rhombohedral Co-Pt-Cu compound Co₂PtCu₂ (R3̄m, #166), constrained to the Co₂NiCu₂ lattice / r2SCAN meta-GGA / magnetic moment per atom: 0.75 μB/atom
orthorhombic Co-Ni compound CoNi₂ (Cmcm, #63) / DFT-LDA / magnetic moment per atom: 0.94 μB/atom
tetragonal Rh-Fe compound Rh₅Fe (P4/mmm, #123) / rMS-RPBEl (remark: not the ground state) / magnetic moment per atom: 0.47 μB/atom
tetragonal W-Fe-Ir compound WFeIr₂ (P4/mmm, #123), constrained to the NbFeIr₂ lattice / mTASK / magnetic moment per atom: 0.48 μB/atom